DFT results

* orthorhombic CrZnScO$_{4}$ (space group No. 74), neutral $\mathrm{Cr_{Sc}}$ defect, 28-atom cell, from the pure elements: r2SCAN+rVV10 formation energy 3.2 eV
* trigonal Ge$_{11}$Si (space group No. 157), neutral $\mathrm{Va_{Ge}}$ defect (site 2 of 5), 72-atom cell, Ge-rich: AM05 (remark: doubtful: it includes the strain energy of another functional's geometry) formation energy 2.1 eV
* hexagonal Al$_{2}$ScP$_{3}$ (space group No. 187), neutral $\mathrm{Al_{Sc}}$ defect, 24-atom cell, from the pure elements: r2SCAN formation energy 3.1 eV
* cubic Ga$_{2}$Ti$_{6}$O (space group No. 225), neutral $\mathrm{Va_{Ga}}$ defect, 36-atom cell, from the pure elements: r2SCAN+D3(BJ) formation energy 4.7 eV
* trigonal Sn$_{2}$TaSSe$_{5}$ (space group No. 156), neutral $\mathrm{S_{Se}}$ defect (site 2 of 5), 36-atom cell, from the pure elements: PET-OMAD-S (machine-learned potential) (remark: doubtful: it includes the strain energy of another functional's geometry) formation energy -0.2 eV
* orthorhombic ZrSi$_{2}$C$_{3}$ (space group No. 25), neutral $\mathrm{Va_{C}}$ defect (site 3 of 4), 48-atom cell, from the pure elements: MACE-MPA-0 (machine-learned potential) formation energy -1.0 eV
* orthorhombic Zn$_{3}$CdCsAs$_{3}$ (space group No. 25), neutral $\mathrm{Cd_{i}}$ defect, 32-atom cell, from the pure elements: HSE06 (remark: doubtful: it includes the strain energy of another functional's geometry) formation energy 2.9 eV
* hexagonal GaAu$_{2}$Y$_{3}$Mg$_{3}$ (space group No. 189), neutral $\mathrm{Va_{Y}}$ defect, 27-atom cell, from the pure elements: r2SCAN+SOC (remark: doubtful: it includes the strain energy of another functional's geometry) formation energy 2.9 eV
* monoclinic Zn$_{3}$Hg$_{4}$Te$_{7}$ (space group No. 8), neutral $\mathrm{Va_{Te}}$ defect (site 2 of 7), 42-atom cell, from the pure elements: r2SCAN-L (remark: doubtful: it includes the strain energy of another functional's geometry) formation energy 1.4 eV
* triclinic copper titanate (CuTiO$_{3}$) (space group No. 2), neutral $\mathrm{Va_{Ti}}$ defect, 30-atom cell, from the pure elements: r2SCAN+rVV10 (remark: doubtful: it includes the strain energy of another functional's geometry) formation energy 12.6 eV
* trigonal Nb$_{2}$TaSiC$_{4}$ (space group No. 156), neutral $\mathrm{C_{i}}$ defect, 32-atom cell, from the pure elements: HSE06 (remark: doubtful: it includes the strain energy of another functional's geometry) formation energy 1.8 eV
* trigonal Zr$_{2}$CN (space group No. 156), neutral $\mathrm{Va_{Zr}}$ defect (site 3 of 6), 36-atom cell, from the pure elements: HSE06 (remark: doubtful: it includes the strain energy of another functional's geometry) formation energy 6.2 eV
* orthorhombic ordered Ge$_{0.6}$Si$_{0.4}$ (space group No. 44), neutral $\mathrm{Ge_{i}}$ defect, 30-atom cell, Ge-rich: LDA (remark: doubtful) formation energy 3.9 eV
* tetragonal Co$_{4}$CaP$_{2}$ (space group No. 136), neutral $\mathrm{Va_{Co}}$ defect, 28-atom cell, from the pure elements: r2SCAN+rVV10 (remark: doubtful: the cells may be in different spin or electronic states, so their differences needn't come from the stated change) formation energy 0.8 eV
* ZrTi3Se8, neutral Se vacancy (next to 2 Ti and 1 Zr) in a sheet, 36-atom cell, from the pure elements: PBEsol formation energy 2.0 eV
* tetragonal BiLa$_{14}$Mg (space group No. 123), neutral $\mathrm{Mg_{La}}$ defect (site 5 of 5), 32-atom cell, from the pure elements: rMS-RPBEl (remark: doubtful: it includes the strain energy of another functional's geometry) formation energy 0.1 eV